First-principles data

compound, symmetry, method, result
CuAl, "P63/mmc, hexagonal", PBEsol, ⟨ρλ⟩ (orientational average) 12.04 10⁻¹⁶ Ω m²; in-plane ρ0 × λ (⊥ c) 12.21 10⁻¹⁶ Ω m²; ρ0 × λ (∥ c) 11.71 10⁻¹⁶ Ω m²; Poisson's ratio (Voigt–Reuss–Hill average) 0.311; polycrystalline P-wave velocity 5.845 km s⁻¹; transverse elastic wave velocity in the polycrystal 3.061 km s⁻¹
TaSiN2, "P3m1, trigonal", PBEsol, ⟨ρλ⟩ (orientational average) 11.72 10⁻¹⁶ Ω m²; in-plane ρ0 × λ (⊥ c) 8.756 10⁻¹⁶ Ω m²; ρ0 × λ (∥ c) 36.15 10⁻¹⁶ Ω m²; Poisson's ratio (Voigt–Reuss–Hill average) 0.279; polycrystalline P-wave velocity 6.941 km s⁻¹; transverse elastic wave velocity in the polycrystal 3.841 km s⁻¹
NbTiC, "R3m, rhombohedral", PBEsol, ⟨ρλ⟩ (orientational average) 9.961 10⁻¹⁶ Ω m²; in-plane ρ0 × λ (⊥ c) 11.21 10⁻¹⁶ Ω m²; ρ0 × λ (∥ c) 8.142 10⁻¹⁶ Ω m²; Poisson's ratio (Voigt–Reuss–Hill average) 0.417
NbVCO, "P3m1, trigonal", PBEsol, ⟨ρλ⟩ (orientational average) 15.00 10⁻¹⁶ Ω m²; in-plane ρ0 × λ (⊥ c) 12.90 10⁻¹⁶ Ω m²; ρ0 × λ (∥ c) 22.23 10⁻¹⁶ Ω m²; Poisson's ratio (Voigt–Reuss–Hill average) 0.289; polycrystalline P-wave velocity 7.826 km s⁻¹; transverse elastic wave velocity in the polycrystal 4.263 km s⁻¹
TiNbN2, P-6m2, PBEsol, ⟨ρλ⟩ (orientational average) 12.18 10⁻¹⁶ Ω m²; in-plane ρ0 × λ (⊥ c) 9.986 10⁻¹⁶ Ω m²; ρ0 × λ (∥ c) 21.74 10⁻¹⁶ Ω m²; Poisson's ratio (Voigt–Reuss–Hill average) 0.244; polycrystalline P-wave velocity 8.932 km s⁻¹; transverse elastic wave velocity in the polycrystal 5.199 km s⁻¹
ZrHfCAs, "P4/mmm, tetragonal", PBEsol, ⟨ρλ⟩ (orientational average) 12.38 10⁻¹⁶ Ω m²; in-plane ρ0 × λ (⊥ c) 12.78 10⁻¹⁶ Ω m²; ρ0 × λ (∥ c) 11.64 10⁻¹⁶ Ω m²; Poisson's ratio (Voigt–Reuss–Hill average) 0.239; polycrystalline P-wave velocity 5.834 km s⁻¹; transverse elastic wave velocity in the polycrystal 3.417 km s⁻¹
HfZrN2, P4/mmm, PBEsol, ⟨ρλ⟩ (orientational average) 6.504 10⁻¹⁶ Ω m²; in-plane ρ0 × λ (⊥ c) 6.541 10⁻¹⁶ Ω m²; ρ0 × λ (∥ c) 6.429 10⁻¹⁶ Ω m²; Poisson's ratio (Voigt–Reuss–Hill average) 0.253; polycrystalline P-wave velocity 6.825 km s⁻¹; transverse elastic wave velocity in the polycrystal 3.927 km s⁻¹
MoTaN, "P3m1, trigonal", r²SCAN, ⟨ρλ⟩ (orientational average) 6.760 10⁻¹⁶ Ω m²; in-plane ρ0 × λ (⊥ c) 7.242 10⁻¹⁶ Ω m²; ρ0 × λ (∥ c) 5.965 10⁻¹⁶ Ω m²; Poisson's ratio (Voigt–Reuss–Hill average) 0.356; polycrystalline P-wave velocity 5.695 km s⁻¹; transverse elastic wave velocity in the polycrystal 2.696 km s⁻¹
tetragonal TiH2, -, r²SCAN, ⟨ρλ⟩ (orientational average) 15.90 10⁻¹⁶ Ω m²; in-plane ρ0 × λ (⊥ c) 16.58 10⁻¹⁶ Ω m²; ρ0 × λ (∥ c) 14.69 10⁻¹⁶ Ω m²; Poisson's ratio (Voigt–Reuss–Hill average) 0.423; polycrystalline P-wave velocity 6.823 km s⁻¹; transverse elastic wave velocity in the polycrystal 2.498 km s⁻¹
AlB2-type TaB2, -, r²SCAN, ⟨ρλ⟩ (orientational average) 5.730 10⁻¹⁶ Ω m²; in-plane ρ0 × λ (⊥ c) 5.832 10⁻¹⁶ Ω m²; ρ0 × λ (∥ c) 5.535 10⁻¹⁶ Ω m²; Poisson's ratio (Voigt–Reuss–Hill average) 0.227; polycrystalline P-wave velocity 6.972 km s⁻¹; transverse elastic wave velocity in the polycrystal 4.144 km s⁻¹